formula	space group	theory	remark	formation energy [eV/atom]
RuFe₂LaSr₂O₉	P3̄m1	HSE	-	-2.25
AlB2-type yttrium diboride	-	MACE-MPA-0 (machine-learned potential)	-	-0.58
K3NaN4I2	Cm	r2SCAN+SOC	doubtful: it includes the strain energy of another functional's geometry	-0.73
CaZnSbH	R-3m	N12	-	-0.37